gamma-Si3N4
functional: PBE+D3(BJ)
remark: doubtful: it includes the strain energy of another functional's geometry
energy difference ΔE with respect to the I-43d phase: 5.29 meV/atom

γ-Ge3N4
functional: TPSS
remark: doubtful: it includes the strain energy of another functional's geometry
energy difference ΔE with respect to the I-43d phase: -34.29 meV/atom